In1 Pd1 (Pm-3m), under 5 GPa; PET-MAD-S 1.6 (machine-learned potential); volume: 16.9 Å³/atom
niobium phosphide (I41md); MACE-MPA-0 (machine-learned potential); volume: 15.5 Å³/atom
O6 Pb1 Sn2 Sr1 (I-42m); PBE0@PBE; computed band gap: 3.42 eV
Si3GeO8 (C2); DFT-PBEsol; energy of formation: -2.58 eV/atom